Task: estimate the r²SCAN+rVV10 result for polar orthorhombic (Pca21) ZrO2 with Ge on 3.12% of the cation sites and Ce on 3.12% of the cation sites (stress-free, one quasi-random Zr30GeCeO64 cell, single domain, axis 1 the long one and 3 along the polarization as counted from fluorite) (remark: not checked against measurements).
Answer: piezoelectric constant e33 -1.79 C/m², piezoelectric constant e31 -1.83 C/m², piezoelectric constant e32 -1.97 C/m², piezoelectric constant e15 -0.25 C/m² and piezoelectric constant e24 0.81 C/m²

Q: What does LDA give for polar orthorhombic (Pca21) Hf0.5Zr0.5O2 with Ta on 12.5% of the cation sites and N on 6.25% of the anion sites (stress-free, one quasi-random Hf14Zr14Ta4O60N4 cell, single domain, axis 1 the long one and 3 along the polarization as counted from fluorite) (remark: not checked against measurements)?
A: The piezoelectric constant e33 is -1.37 C/m², the piezoelectric constant e31 is -1.37 C/m², the piezoelectric constant e32 is -1.48 C/m², the piezoelectric constant e15 is -0.26 C/m² and the piezoelectric constant e24 is 0.77 C/m².

Q: What does r²SCAN+rVV10 give for wurtzite-type ZnS with cadmium substituted on 33.3% of the cation sites (stress-free, one quasi-random Zn32Cd16S48 cell, single domain) (remark: not checked against measurements)?
A: The piezoelectric constant e33 is 0.33 C/m², the piezoelectric constant e31 is -0.22 C/m², the piezoelectric constant e15 is -0.17 C/m² and the piezoelectric constant e31,f of a clamped film is -0.34 C/m².

Q: What does r²SCAN+rVV10 give for wurtzite-type ZnS with magnesium substituted on 4.17% of the cation sites (stress-free, one quasi-random Zn46Mg2S48 cell, single domain) (remark: not checked against measurements)?
A: The piezoelectric constant e33 is 0.23 C/m², the piezoelectric constant e31 is -0.18 C/m², the piezoelectric constant e15 is -0.14 C/m² and the piezoelectric constant e31,f of a clamped film is -0.25 C/m².

Q: What does r²SCAN+rVV10 give for Sr-substituted polar orthorhombic Hf0.25Zr0.75O2 with Sr on 6.25% of cation sites and 3.12% of the O sites vacant to compensate it (stress-free, one quasi-random Zr23Hf7Sr2O62 cell, single domain, axis 1 the long one and 3 along the polarization as counted from fluorite) (remark: not checked against measurements)?
A: The piezoelectric constant e33 is -1.55 C/m², the piezoelectric constant e31 is -1.25 C/m², the piezoelectric constant e32 is -1.98 C/m², the piezoelectric constant e15 is -0.29 C/m² and the piezoelectric constant e24 is 0.54 C/m².

Q: What does r²SCAN give for polar orthorhombic (Pca21) ZrO2 with Y on 6.25% of the cation sites and W on 3.12% of the cation sites (stress-free, one quasi-random Zr29Y2WO64 cell, single domain, axis 1 the long one and 3 along the polarization as counted from fluorite) (remark: not checked against measurements)?
A: The piezoelectric constant e33 is -1.66 C/m², the piezoelectric constant e31 is -2.34 C/m², the piezoelectric constant e32 is -2.03 C/m², the piezoelectric constant e15 is -0.34 C/m² and the piezoelectric constant e24 is 0.71 C/m².

Q: What does HSE give for polar orthorhombic (Pca21) HfO2 with Ca on 6.25% of the cation sites and Nb on 12.5% of the cation sites (stress-free, one quasi-random Hf26Nb4Ca2O64 cell, single domain, axis 1 the long one and 3 along the polarization as counted from fluorite) (remark: not checked against measurements; linear only in small strains)?
A: The piezoelectric constant e33 is -1.23 C/m², the piezoelectric constant e31 is -2.42 C/m², the piezoelectric constant e32 is -1.60 C/m², the piezoelectric constant e15 is -0.29 C/m² and the piezoelectric constant e24 is 0.81 C/m².

Task: estimate the GGA-PBEsol result for polar orthorhombic (Pca21) HfO2 with Al on 6.25% of the cation sites and W on 3.12% of the cation sites (stress-free, one quasi-random Hf29Al2WO64 cell, single domain, axis 1 the long one and 3 along the polarization as counted from fluorite) (remark: not checked against measurements).
Answer: piezoelectric constant e33 -1.63 C/m², piezoelectric constant e31 -2.44 C/m², piezoelectric constant e32 -1.71 C/m², piezoelectric constant e15 -0.42 C/m² and piezoelectric constant e24 0.71 C/m²

Q: What does LDA give for polar orthorhombic (Pca21) Hf0.25Zr0.75O2 with Ti on 6.25% of the cation sites (stress-free, one quasi-random Zr23Hf7Ti2O64 cell, single domain, axis 1 the long one and 3 along the polarization as counted from fluorite) (remark: not checked against measurements)?
A: The piezoelectric constant e33 is -1.80 C/m², the piezoelectric constant e31 is -1.63 C/m², the piezoelectric constant e32 is -1.84 C/m², the piezoelectric constant e15 is -0.29 C/m² and the piezoelectric constant e24 is 0.81 C/m².